Simulation summary

According to PBEsol (partly with r²SCAN force constants) + T-matrix, P at the N position in β-silicon nitride (N(6h) site, q = 0, P relaxed off-center) (remark: not checked against measurements; this method makes the pure crystal's conductivity far too high) has a ν_res, lowest resonant scattering frequency of phonons, sharp or broad, from phase shifts of 4.7 THz.
At the HSE06 (partly with r²SCAN force constants) + T-matrix level, Al on Zn's site in ZnInGaO4 (space group R3m) (ordered model, charge +1) (remark: not checked against measurements; the defect's scattering is probably a little low; a charged defect's resonance can depend on the cell's size; the real, disordered material conducts heat much less well) shows a ν_res, lowest resonant scattering frequency of phonons, sharp or broad, from phase shifts of 4.5 THz.
According to r²SCAN + T-matrix, Ti at an interstitial site in cubic diamond (carbon) (electrically neutral) (remark: not checked against measurements) has a ν_res, lowest resonant scattering frequency of phonons, sharp or broad, from phase shifts of 10 THz.
At the r²SCAN + T-matrix level, Mn at the C position in 4H-silicon carbide (4H structure, Mn relaxed from the quasi-cubic C site to an interstitial-like position next to the vacancy, defect charge +1, 2 unpaired spins) (remark: not checked against measurements; the defect's scattering is probably a little low; a charged defect's resonance can depend on the cell's size; leaves out scattering by the defect's spin or reorientation) shows a ν_res, lowest resonant scattering frequency of phonons, sharp or broad, from phase shifts of 4.9 THz.
According to r²SCAN + T-matrix, Gd at the Al position in α-alumina (electrically neutral) (remark: not checked against measurements) has a ν_res, lowest resonant scattering frequency of phonons, sharp or broad, from phase shifts of 2.9 THz.
According to PBEsol (partly with r²SCAN force constants) + T-matrix, interstitial Zn in α-Ga2O3 (space group R-3c) (charge +2) (remark: not checked against measurements; the defect's scattering is probably a little low; a charged defect's resonance can depend on the cell's size) has a ν_res, lowest resonant scattering frequency of phonons, sharp or broad, from phase shifts of 2.9 THz.
According to HSE06 (partly with r²SCAN force constants) + T-matrix, La at the Ga position in α-gallium nitride (charge state +1, 1 unpaired electron) (remark: not checked against measurements; the defect's scattering is probably a little low; a charged defect's resonance can depend on the cell's size; leaves out scattering by the defect's spin or reorientation; rough, as its electronic state depends on the k-points) has a ν_res, lowest resonant scattering frequency of phonons, sharp or broad, from phase shifts of 1.8 THz.
At the PBEsol (partly with r²SCAN force constants) + T-matrix level, a substitutional O dopant in diamond cubic silicon (neutral, O relaxed off-center, resembling a vacancy-interstitial pair) (remark: not checked against measurements; from a small supercell, whose images affect the defect strongly) shows a ν_res, lowest resonant scattering frequency of phonons, sharp or broad, from phase shifts of 1.8 THz.
According to HSE06 (partly with r²SCAN force constants) + T-matrix, Li at an interstitial site in ZB gallium arsenide (defect charge of +1) (remark: not checked against measurements; the defect's scattering is probably a little low; a charged defect's resonance can depend on the cell's size) has a ν_res, lowest resonant scattering frequency of phonons, sharp or broad, from phase shifts of 3.6 THz.
At the r²SCAN + T-matrix level, Co at the Ge position in zinc-blende Ge0.5Si0.5 (ordered approximant, zero net defect charge, unpaired electrons: 1) (remark: not checked against measurements; leaves out scattering by the defect's spin or reorientation; rough, as its electronic state depends on the k-points; the real, disordered material conducts heat much less well) shows a ν_res, lowest resonant scattering frequency of phonons, sharp or broad, from phase shifts of 1.8 THz.
At the HSE06 (partly with r²SCAN force constants) + T-matrix level, As at the O position in wurtzite beryllium oxide (defect charge of -1) (remark: not checked against measurements; the defect's scattering is probably a little low; a charged defect's resonance can depend on the cell's size; the change in the bonds probably reaches beyond the atoms calculated) shows a ν_res, lowest resonant scattering frequency of phonons, sharp or broad, from phase shifts of 5.4 THz.
According to PBEsol (partly with r²SCAN force constants) + T-matrix, Fe at the In position in c-indium oxide (site In (S6), q = +1, 4 unpaired spins) (remark: not checked against measurements; the defect's scattering is probably a little low; a charged defect's resonance can depend on the cell's size; leaves out scattering by the defect's spin or reorientation; the change in the bonds probably reaches beyond the atoms calculated) has a ν_res, lowest resonant scattering frequency of phonons, sharp or broad, from phase shifts of 3.6 THz.
At the PBEsol (partly with r²SCAN force constants) + T-matrix level, V on Mg's site in MgO (space group Fm-3m) (neutral, 3 unpaired electrons) (remark: not checked against measurements; leaves out scattering by the defect's spin or reorientation) shows a ν_res, lowest resonant scattering frequency of phonons, sharp or broad, from phase shifts of 13 THz.
According to r²SCAN + T-matrix, B at an interstitial site in diamond-cubic germanium (space group Fd-3m) (defect charge of -1) (remark: not checked against measurements; rough, as its electronic state depends on the k-points) has a ν_res, lowest resonant scattering frequency of phonons, sharp or broad, from phase shifts of 1.6 THz.
According to r²SCAN + T-matrix, F at the As position in cubic boron arsenide (space group F-43m) (+1 charge state, spin 1/2, F relaxed off-center) (remark: not checked against measurements; leaves out scattering by the defect's spin or reorientation) has a ν_res, lowest resonant scattering frequency of phonons, sharp or broad, from phase shifts of 3.6 THz.
According to HSE06 (partly with r²SCAN force constants) + T-matrix, As at the B position in cubic boron nitride (electrically neutral) (remark: not checked against measurements; from a small supercell, whose images affect the defect strongly) has a ν_res, lowest resonant scattering frequency of phonons, sharp or broad, from phase shifts of 7.0 THz.
At the PBEsol (partly with r²SCAN force constants) + T-matrix level, Mo on Al's site in wurtzite AlN (space group P63mc) (charge +1, 2 unpaired electrons) (remark: not checked against measurements; the defect's scattering is probably a little low; a charged defect's resonance can depend on the cell's size; leaves out scattering by the defect's spin or reorientation) shows a ν_res, lowest resonant scattering frequency of phonons, sharp or broad, from phase shifts of 3.1 THz.
At the HSE06 (partly with r²SCAN force constants) + T-matrix level, Br at the As position in zinc-blende indium arsenide (space group F-43m) (defect charge of +2) (remark: not checked against measurements; the defect's scattering is probably a little low; a charged defect's resonance can depend on the cell's size) shows a ν_res, lowest resonant scattering frequency of phonons, sharp or broad, from phase shifts of 2.5 THz.